Calculated properties

RhCdIn in Imma | GGA-PBEsol | calculated band gap E_g 0.00 eV
In2GaP2As in Cm | HSE06 hybrid DFT | calculated lowest direct bandgap 1.174 eV | direction-averaged hole mass m_h (harmonic mean) 0.166 m₀